Simulation summary

1. Ag3AsS3 (R3c), -3.6% biaxial strain in the (0001) plane, other dimensions held: DFT-PBE orientationally averaged effective hole mass (harmonic average) 0.539 mₑ, E$_{strain}$ 13.00 meV atom⁻¹, avg. in-plane stress (+ = tension) -2.592 GPa
2. In5P4As (I-4m2): LAK orientationally averaged effective hole mass (harmonic average) 0.193 mₑ
3. orthorhombic LiInSe$_{2}$ (Pna2$_{1}$, #33), (010) biaxial strain, ε = -2%: r²SCAN+rVV10 orientationally averaged effective hole mass (harmonic average) 0.525 mₑ, E$_{strain}$ 3.701 meV atom⁻¹, avg. in-plane stress (+ = tension) -1.090 GPa
4. rhombohedral Li$_{2}$TaNbO$_{6}$ (R$\bar{3}$, #148): DFT-PBE orientationally averaged effective hole mass (harmonic average) 1.725 mₑ